Calculated properties

Within r2SCAN+rVV10, the (101) surface of chalcopyrite MgSnAs2 (space group I-42d) is found to have a surface energy of 0.83 J/m². The (0001) surface plane of rhombohedral Ir3S8 (space group R-3) was studied in r2SCAN+rVV10, where its surface energy equals 1.18 J/m². Within r2SCAN meta-GGA, the (100) surface plane of orthorhombic AlGe3Sr2 (space group Pnma) is found to have a surface energy of 0.71 J/m². The (112) surface plane of monoclinic Ir3Ru2 (space group C2/c) was studied in r2SCAN meta-GGA, where its surface energy equals 2.93 J/m². The (001) surface plane of monoclinic FeGe2Mn3 (space group Cm) was studied in r2SCAN meta-GGA, where its surface energy equals 1.15 J/m². Within r2SCAN meta-GGA, the (30-2) surface plane of triclinic C16ScTa8Ti7 (space group P-1) is found to have a surface energy of 1.66 J/m². Within r2SCAN+U, the (001) surface plane of monoclinic MgNi15O32Si8 (space group C2/m) (alternative termination) (remark: may be polar) is found to have a surface energy of 2.39 J/m². Within r2SCAN meta-GGA, the (011) surface of Bi24V2O41 (space group P222) is found to have a surface energy of 0.60 J/m². Within r2SCAN meta-GGA, the (210) surface plane of cubic NbV2 (space group Fd-3m) is found to have a surface energy of 2.82 J/m². Within r2SCAN+rVV10, the (311) surface plane of half-Heusler PdSnTi (remark: may be polar) is found to have a surface energy of 1.90 J/m². Within r2SCAN+U+rVV10, the (310) surface plane of spinel MnO4Rh2 is found to have a surface energy of 2.05 J/m². The (10-12) surface plane of hexagonal InPd2Sr (space group P6_3/mmc) was studied in r2SCAN meta-GGA, where its surface energy equals 0.89 J/m².